Computed values

low-density non-crystalline InGaZnO<sub>4</sub> (mass density 4.75 g/cm³), O atom (bonded to 2 In and 1 Ga at 1.82 to 2.15 Å), defect-free, quenched sample 4
functional: DFT-r2SCAN
remark: such values missed their lab check; a learned potential made the glass
¹⁷O C_Q: 4.95 MHz
asymmetry parameter η of the electric field gradient tensor: 0.08

amorphous multicomponent oxide with In, Ga and Zn cations in a mole ratio of 2:1:1, O atom (bonded to 1 In, 1 Ga and 2 Zn; 3.88 Å from the defect) at an O vacancy (charge 0; the missing O was bonded to 4 In; nearest metals In at 1.9 Å, In at 2.2 Å, In at 2.6 Å, In at 2.7 Å and Zn at 3.2 Å)
functional: HSE06 on r2SCAN geometries
remark: such values missed their lab check; a learned potential made the glass; the sign means little, as η is near 1
¹⁷O C_Q: -2.99 MHz

amorphous In-Ga-Zn oxide (In:Ga:Zn = 1:4:1), O atom (bonded to 1 In and 2 Ga at 1.89 to 2.22 Å), defect-free, quenched sample 2
functional: DFT-r2SCAN
remark: such values missed their lab check; a learned potential made the glass
¹⁷O C_Q: 4.91 MHz
asymmetry parameter η of the electric field gradient tensor: 0.55

amorphous multicomponent oxide with In, Ga and Zn cations in a mole ratio of 10:1:1, O atom (bonded to 3 In and 1 Zn; 3.58 Å from the defect) at an O vacancy (charge +2; the missing O was bonded to 3 In; nearest metals In at 2.1 Å, In at 2.3 Å, In at 2.5 Å, In at 2.9 Å and In at 3.4 Å)
functional: DFT-r2SCAN
remark: such values missed their lab check; a learned potential made the glass; the sign means little, as η is near 1
¹⁷O C_Q: 2.23 MHz
asymmetry parameter η of the electric field gradient tensor: 0.97

amorphous In-Ga oxide (In:Ga = 1:1), O atom (bonded to 2 In and 1 Ga; 3.61 Å from the defect) at interstitial H (charge -1; as a hydroxyl; nearest metals Ga at 2.4 Å, Ga at 2.4 Å, Ga at 2.6 Å, In at 2.9 Å and In at 3.1 Å)
functional: DFT-r2SCAN
remark: such values missed their lab check; a learned potential made the glass; it may ionize in a larger cell; metals trap two of the electrons, and in HSE06 such forms are almost never as stable as charge +1; includes a lasting rearrangement of the glass; the sign means little, as η is near 1
¹⁷O C_Q: 5.75 MHz
asymmetry parameter η of the electric field gradient tensor: 0.96

amorphous GaZnO_x (Ga/Zn = 2/1), O atom (bonded to 2 Ga and 2 Zn at 1.89 to 2.07 Å), defect-free, quenched sample 1
functional: LAK on r2SCAN geometries
remark: such values missed their lab check; a learned potential made the glass
¹⁷O C_Q: 3.16 MHz

amorphous multicomponent oxide with In, Ga and Zn cations in a mole ratio of 3:1:2, O atom (bonded to 2 In and 2 Zn at 1.92 to 2.23 Å), defect-free, quenched sample 2
functional: DFT-r2SCAN
remark: such values missed their lab check; a learned potential made the glass
¹⁷O C_Q: -1.77 MHz
asymmetry parameter η of the electric field gradient tensor: 0.40

amorphous multicomponent oxide with In, Ga and Zn cations in a mole ratio of 1:2:1, O atom (bonded to 1 In and 2 Ga at 1.85 to 2.19 Å), defect-free, quenched sample 3
functional: HSE06 on r2SCAN geometries
remark: such values missed their lab check; a learned potential made the glass
¹⁷O C_Q: -4.88 MHz

amorphous multicomponent oxide with In, Ga and Zn cations in a mole ratio of 1:1:2, O atom (bonded to 4 Zn at 1.86 to 2.18 Å), defect-free, quenched sample 6
functional: LAK on r2SCAN geometries
remark: such values missed their lab check; a learned potential made the glass
¹⁷O C_Q: -1.78 MHz

amorphous multicomponent oxide with In, Ga and Zn cations in a mole ratio of 3:1:1, O atom (bonded to 2 In, 1 Ga and 1 Zn; 3.69 Å from the defect) at interstitial H (charge -1; as a hydroxyl; nearest metals In at 2.7 Å, In at 2.8 Å, In at 2.9 Å, In at 3.0 Å and Zn at 3.1 Å)
functional: LAK on r2SCAN geometries
remark: such values missed their lab check; a learned potential made the glass; metals trap two of the electrons, and in HSE06 such forms are almost never as stable as charge +1; includes a lasting rearrangement of the glass
¹⁷O C_Q: -3.40 MHz

amorphous multicomponent oxide with In, Ga and Zn cations in a mole ratio of 5:1:6, O atom (bonded to 4 In; 3.48 Å from the defect) at an O vacancy holding one H (charge -1; as H on metal; the missing O was bonded to 1 In, 1 Ga and 1 Zn; nearest metals Ga at 1.8 Å, Zn at 2.1 Å, In at 2.7 Å, In at 3.0 Å and Zn at 3.0 Å)
functional: HSE06 on r2SCAN geometries
remark: such values missed their lab check; a learned potential made the glass; it may ionize in a larger cell; metals trap two of the electrons, and in HSE06 such forms are almost never as stable as charge +1; includes a lasting rearrangement of the glass
¹⁷O C_Q: 4.72 MHz

amorphous Ga2O3, O atom (bonded to 3 Ga; 3.63 Å from the defect) at an O vacancy holding two H (charge +2; as one H on metal and a hydroxyl; the missing O was bonded to 4 Ga; nearest metals Ga at 1.8 Å, Ga at 2.1 Å, Ga at 2.2 Å, Ga at 2.4 Å and Ga at 3.3 Å)
functional: DFT-r2SCAN
remark: such values missed their lab check; a learned potential made the glass
¹⁷O C_Q: 5.35 MHz
asymmetry parameter η of the electric field gradient tensor: 0.52

amorphous multicomponent oxide with In, Ga and Zn cations in a mole ratio of 4:2:3, O atom (neighbours Zn at 2.04 Å (which has 3 O), Zn at 2.08 Å (4 O), In at 2.19 Å (6 O), In at 2.22 Å (6 O); 2.57 Å from the defect) at an O vacancy holding one H (charge -1; as H on metal; the missing O was bonded to 2 In and 2 Zn; nearest metals Zn at 1.8 Å, Zn at 1.9 Å, In at 2.1 Å, In at 2.5 Å and Zn at 3.6 Å)
functional: HSE06 on r2SCAN geometries
remark: such values missed their lab check; a learned potential made the glass; it may ionize in a larger cell; metals trap two of the electrons, and in HSE06 such forms are almost never as stable as charge +1; the sign means little, as η is near 1
¹⁷O C_Q: 2.04 MHz
asymmetry parameter η of the electric field gradient tensor: 0.91

amorphous InGaO_x (In/Ga = 1/2), O atom (bonded to 1 In and 2 Ga at 1.84 to 2.17 Å) (the higher in coupling of 2 such), defect-free, quenched sample 1
functional: r2SCAN with semicore states
remark: such values missed their lab check; a learned potential made the glass
¹⁷O C_Q: 4.38 MHz

amorphous multicomponent oxide with In, Ga and Zn cations in a mole ratio of 3:2:1, O atom (bonded to 1 In, 2 Ga and 1 Zn at 1.91 to 2.12 Å), defect-free, quenched sample 1
functional: LAK on r2SCAN geometries
remark: such values missed their lab check; a learned potential made the glass
¹⁷O C_Q: 2.46 MHz

amorphous In-Ga-Zn oxide (In:Ga:Zn = 5:1:3), O atom (bonded to 2 In, 1 Ga and 1 Zn; 2.85 Å from the defect) at an O vacancy holding one H (charge +1; as H on metal; the missing O was bonded to 3 In and 1 Ga; nearest metals Ga at 1.8 Å, In at 2.2 Å, In at 2.3 Å, In at 2.3 Å and In at 3.4 Å)
functional: LAK on r2SCAN geometries
remark: such values missed their lab check; a learned potential made the glass
¹⁷O C_Q: 2.44 MHz